When Gd2YNiPt2Sn3 in Amm2 is calculated with DFT (r2SCAN), the Sn 5p orbital occupancy per atom is 2.9 and the occupied Sn 5p band center relative to the Fermi level is -3.11 eV. When ZnInAlS4 in I-4 is calculated with DFT (r2SCAN), the Zn 3d orbital occupancy per atom is 10, the centroid of the occupied Zn 3d PDOS (E_VBM = 0) is -5.75 eV, the In 5s orbital occupancy per atom is 0.9, the centroid of the occupied In 5s PDOS (E_VBM = 0) is -5.86 eV, the In 5p orbital occupancy per atom is 1.5 and the Al 3p orbital occupancy per atom is 1.6.